Calculated properties

Ru(0001) with one hcp-bound O atom per four top-layer Ru atoms (2×2 periodicity), surface Ru atom (bonded to O and 9 Ru, and to Mo of the adsorbate; 1.2 Å below the adsorbate-free surface's top heavy atom) beside intact adsorbed Mo(NMe2)4, adsorbed at a surface density of 0.99 × 10¹⁴ per cm²; r²SCAN on r²SCAN+rVV10 geometries (remark: partly dissociated, with a bond stretched by over 18%); Bader charge on Ru in the ground state: 0.05 e; net Bader charge of the core-ionized ruthenium atom, core-hole charge included: -0.26 e